Calculated properties

compound  symmetry  case  method  remark  result
Mo₃Bi  Pm-3n, cubic  -  HSEsol  doubtful  mean density of states in a window of roughly ±0.2 eV centred on EF 0.447 states/eV per atom
ZrTiNSe  R3m  -  LDA (VWN)  -  mean density of states in a window of roughly ±0.2 eV centred on EF 0.564 states/eV per atom; mean Fermi velocity ⟨vF⟩ 4.052 10⁵ m/s
NbTi3Si2Ge2  Pm  -  GGA-PBEsol  -  mean density of states in a window of roughly ±0.2 eV centred on EF 0.544 states/eV per atom; G_VRH 82.31 GPa; Young's modulus (Voigt–Reuss–Hill average) 209.9 GPa; νH 0.275; longitudinal wave velocity of the polycrystalline aggregate 6.665 km/s; aggregate shear-wave velocity VS 3.713 km/s
CuAl₄  P-6m2, hexagonal  -  r²SCAN  -  mean density of states in a window of roughly ±0.2 eV centred on EF 0.390 states/eV per atom
IrPd₇  Fm-3m, cubic  -  DFT-LDA  doubtful  mean density of states in a window of roughly ±0.2 eV centred on EF 1.759 states/eV per atom
V₂Ir₃Mg  P4/mmm, tetragonal  in the V₂Ir₃Al lattice  DFT-LDA  -  mean density of states in a window of roughly ±0.2 eV centred on EF 0.924 states/eV per atom
Ta₂W₄Ti  R-3m, rhombohedral  -  r²SCAN  -  mean density of states in a window of roughly ±0.2 eV centred on EF 0.925 states/eV per atom
merenskyite (palladium ditelluride)  -  uniaxially strained by -2% along [11-20]  rSCAN  -  mean density of states in a window of roughly ±0.2 eV centred on EF 0.461 states/eV per atom; mean Fermi velocity ⟨vF⟩ 6.594 10⁵ m/s
GeSi₈C  R3m, rhombohedral  -  GGA-PBEsol  -  mean density of states in a window of roughly ±0.2 eV centred on EF 0.093 states/eV per atom; G_VRH 56.62 GPa; Young's modulus (Voigt–Reuss–Hill average) 142.0 GPa; elastic tensor component C11 162.4 GPa; elastic tensor component C12 60.11 GPa; elastic tensor component C13 50.38 GPa
TiNi5  Cmmm  -  LDA (VWN)  -  mean density of states in a window of roughly ±0.2 eV centred on EF 1.041 states/eV per atom
MgCuO₂  Cmme, orthorhombic  -  HSE  -  mean density of states in a window of roughly ±0.2 eV centred on EF 0.145 states/eV per atom
YRh₂NiB  P4/mmm, tetragonal  uniaxially strained by -2% along [100]  r²SCAN-L  -  mean density of states in a window of roughly ±0.2 eV centred on EF 0.075 states/eV per atom; strain energy 5.055 meV per atom; axial stress under uniaxial loading (tensile positive) -5.804 GPa